Simulation summary

When the (100) surface plane of Ta-Sn compound TaSn2 in Fddd, no. 70 (film thickness 8.4 Å) is calculated with optPBE-vdW, the near-Fermi-level density of states (DOS, window half-width ≈ 0.2 eV) is 0.703 states/eV per atom.

We ran r2SCAN on the (100) surface plane of scandium iron germanide (ScFeGe) in I4/mmm, no. 139 (film thickness 7.8 Å) (remark: doubtful: it includes the strain energy of another functional's geometry) and found that its specific surface energy is 1.88 J m⁻².

When neutral interstitial niobium in tin zirconium niobium sulfide (SnZrNb2S8) in P2/m, no. 10 (cell size N_atoms = 24) is calculated with r2SCAN, the near-Fermi-level density of states (DOS, window half-width ≈ 0.4 eV) is 0.470 states/eV per atom.

When Zn3S2Se(10-10) in P31m, no. 157 (film thickness 5.8 Å) is calculated with PBEsol, the specific surface energy is 0.45 J m⁻².

We ran HISS on the Zr-Mn-Sn compound Zr6MnSn2 in P-62m, no. 189 and found that its computed band gap is 0.00 eV.

We ran HSEsol on the (11-20) surface of MgCN2 in P63/mmc (4.9 Å film) and found that its computed band gap is 3.94 eV.

When substitutional silicon on the aluminum site in mercury gallium aluminum telluride (HgGaAlTe4) in I-4, no. 82 (1 out of 5) is calculated with HSE06, the computed maximum bandgap in the neighbourhood of the Fermi energy is 1.484 eV and the computed E_LUMO − E_HOMO is 0.000 eV.

We ran r2SCAN+rVV10 on substitutional iron on the sulfur site in sulfur trioxide in P21/c, no. 14 (1 out of 8) and found that its cell spin magnetic moment is 2 Bohr magnetons and its largest local magnetic moment (spin contribution) is 1.166 Bohr magnetons.

We ran MACE-MPA-0 (machine-learned potential) on InBa2O3F(100) in P4/nmm, no. 129 (film thickness 10.4 Å) and found that its specific surface energy is 0.68 J m⁻².

When the Pt-Au-In compound PtAu3In2 in C2/m, no. 12 is calculated with r2SCAN, the average volume per atom is 19.3 Å³ per atom.

We ran r2SCAN on the (110) surface of Mg5Rh4Pd in P4/mmm (6.6 Å film) (remark: doubtful) and found that its near-Fermi-level density of states (DOS, window half-width ≈ 0.2 eV) is 0.748 states/eV per atom.

We ran HSE06 on the (001) surface of Ti2MoGe6 in C222 (20.1 Å film) (remark: doubtful: it includes the strain energy of another functional's geometry) and found that its specific surface energy is 1.74 J m⁻².

When substitutional niobium on the zirconium site in ZrSiC2 in P3m1, no. 156 (1 out of 9) is calculated with PET-OMAD-S+D3(BJ) (machine-learned potential), the substitutional energy is 0.04 eV.

When a neutral gallium antisite on the arsenic site in AlGaPAs in Pmm2, no. 25 (cell size N_atoms = 32) is calculated with PBE0-1/3, the computed E_LUMO − E_HOMO is 0.000 eV.

When the (001) surface plane of tantalum copper germanide (TaCuGe) in Pnma, no. 62 (film thickness 7.4 Å) is calculated with r2SCAN, the vacuum work function is 4.27 eV.

We ran vdW-DF2 on the (010) surface plane of Ca-Au-Sn compound CaAu3Sn3 in P21/m, no. 11 (film thickness 7.0 Å) and found that its computed band gap is 0.00 eV.